We ran DD-PBE0 on HSE06 geometries on Ge on Al's site next to a vacancy of Al in α-Al2O3 in R-3c (charge 0, spin 1, about C1 symmetry, nucleus: Al with 6 O at 1.82 to 2.00 Å, 1.93 Å from the atom with the most spin) (remark: the ground state is unsure; the isotropic part lacks core polarization) and found that its isotropic hyperfine parameter a for ²⁷Al is -12.2 MHz and its ²⁷Al anisotropic hyperfine constant b (A∥ = a + 2b) is 0.68 MHz.